Simulation summary

Ba1 N2 Si1 (No. 122) was studied in MACE-MPA-0 (machine-learned potential), where its formation energy equals -1.1 eV/atom.
sodium strontium antimonide (NaSrSb) (No. 194) was studied in HSE06 hybrid DFT, where its formation energy equals -0.9 eV/atom.
nickel copper germanide (Ni₅CuGe₂) (No. 166) was studied in r2SCAN meta-GGA, where its formation energy equals -0.2 eV/atom.
magnesium zinc tin oxide (Mg₂ZnSnO₄) (No. 12) was studied in HSE06 hybrid DFT (remark: doubtful: it includes the strain energy of another functional's geometry), where its formation energy equals -1.8 eV/atom.
Within DFT (PBEsol), rubidium indium phosphide (RbInP) (No. 12) is found to have a formation energy of -0.4 eV/atom.
Within HSE06 hybrid DFT, PbLaPSe (R3m) is found to have a formation energy of -1.3 eV/atom.
tantalum tungsten zirconium nitride (TaW₄ZrN₆) (No. 187) was studied in MACE-MPA-0 (machine-learned potential), where its formation energy equals -0.6 eV/atom.
B4 P5 Sb1 (No. 160) was studied in MS-B86bl (remark: doubtful: it includes the strain energy of another functional's geometry), where its formation energy equals -0.2 eV/atom.
intermetallic Hf₄NiGa (No. 124) was studied in DFT (PBEsol), where its formation energy equals -0.4 eV/atom.
Within AM05, Cd3 Mg3 Se4 Te2 (No. 156) is found to have a formation energy of -0.7 eV/atom.
Within BEEF-vdW, intermetallic FeCoAl₂ (No. 141) (remark: doubtful: it includes the strain energy of another functional's geometry) is found to have a formation energy of -0.5 eV/atom.
Hf1 N2 Si1 Zr4 (No. 187) was studied in DFT (PBEsol), where its formation energy equals -1.1 eV/atom.
Within rev-vdW-DF2, Co2S (Cmcm) is found to have a formation energy of -0.3 eV/atom.
Within MACE-MPA-0 (machine-learned potential), Al6 Co2 Ir1 Rh2 Ru1 (No. 42) is found to have a formation energy of -0.8 eV/atom.
C1 Nb2 O2 (No. 166) was studied in MACE-MPA-0 (machine-learned potential) (remark: doubtful: it includes the strain energy of another functional's geometry), where its formation energy equals -1.7 eV/atom.
intermetallic Nb₂AuAl₃ (No. 166) was studied in N12, where its formation energy equals -0.4 eV/atom.
Within DFT (PBEsol), barium strontium bismuth oxide (BaSrBi₂O₆) (No. 8) is found to have a formation energy of -1.9 eV/atom.
Within DFT (PBEsol), intermetallic FeAu (No. 166) (FM ordering) is found to have a formation energy of 0.3 eV/atom.
Within DFT (PBEsol), C4 Hf1 Si2 Ti1 (No. 156) is found to have a formation energy of -0.1 eV/atom.
intermetallic Ag₃Ni (No. 123) was studied in r2SCAN meta-GGA, where its formation energy equals 0.2 eV/atom.
Within DFT (PBEsol), Cu3 Mg1 S3 Te1 (No. 156) is found to have a formation energy of -0.4 eV/atom.
Within WC, intermetallic Ru₄PdGa₅ (No. 123) is found to have a formation energy of -0.4 eV/atom.
C1 Co1 Sc1 Si1 (No. 26) was studied in r2SCAN meta-GGA, where its formation energy equals -0.1 eV/atom.
zirconium titanium nitride (Zr₄TiN₅) (No. 166) was studied in HSE06 hybrid DFT (remark: doubtful: it includes the strain energy of another functional's geometry), where its formation energy equals -1.9 eV/atom.
Within MACE-MPA-0+D3(BJ) (machine-learned potential), Cu1 Ge2 O5 (No. 2) is found to have a formation energy of -1.5 eV/atom.
Ba1 Ca2 Si4 Sr1 Zn4 (No. 12) was studied in SCAN (remark: doubtful: it includes the strain energy of another functional's geometry), where its formation energy equals -0.5 eV/atom.
C1 Fe7 In1 N1 (No. 131) was studied in r2SCAN meta-GGA (remark: doubtful: it includes the strain energy of another functional's geometry), where its formation energy equals 0.1 eV/atom.
Within HSE06 hybrid DFT, TiMoCo3Al3 (P-4m2) (remark: doubtful: it includes the strain energy of another functional's geometry) is found to have a formation energy of -0.1 eV/atom.
Within r2SCAN+D3(BJ)-ATM+SOC, intermetallic Y₂TiCu₆ (No. 191) is found to have a formation energy of -0.1 eV/atom.
Within RPA@r2SCAN, intermetallic Nb₂WRu₄Co (No. 12) is found to have a formation energy of 0.0 eV/atom.
intermetallic CrCo (No. 62) was studied in RPA@r2SCAN, where its formation energy equals 0.1 eV/atom.
Cd4 Hg1 Se2 Te3 (No. 160) was studied in HSE06 hybrid DFT, where its formation energy equals -0.6 eV/atom.